DFT results

Compound  Space group  Functional  Result
KNa2BN2  I4/mmm  DFT (r2SCAN)  mh (∥ ab) 2.7 mₑ; hole mass parallel to the c-axis 2.7 mₑ
La2Ni9Ge  Cmmm  DFT (r2SCAN)  ΔEf -0.33 eV atom⁻¹
Y2MgPt4Al3  P-4m2  DFT (r2SCAN)  dNN(Pt–Al) 2.46 Å; dNN(Mg–Pt) 2.62 Å; dNN(Y–Pt) 3.13 Å
YPdAu  I4mm  DFT (r2SCAN)  ħω_p 4.25 eV; rms band velocity at the Fermi level 5.45 ×10⁵ m/s; ρ0 × λ 15.7 ×10⁻¹⁶ Ω m²; lowest Drude plasma frequency 4.04 eV; largest principal plasma frequency 4.64 eV; product of resistivity and electron mean free path along the most favourable axis 12.8 ×10⁻¹⁶ Ω m²